Ti3NiO6 in R3, no. 146, N(O) defect (site 1 of 2), 16.7% N substitution by PBE → computed ε(lowest unoccupied) − ε(highest occupied) 0.050 eV, computed largest energy gap near the Fermi level 0.210 eV
2H-Au, (0001) surface plane, thickness t = 12.2 Å by PBE → average DOS within approximately ±0.2 eV of the Fermi level 0.316 states/eV per atom
Cu in Fm-3m, no. 225, C(i) (q = 0) defect, 27-atom supercell by r²SCAN → displacement d_max of the most displaced host atom 0.107 Å
AlB2-type HfB2 in P6/mmm, no. 191, Cl(B) defect, 1 of 16 replaced by PBEsol → substitution energy E_sub 8.23 eV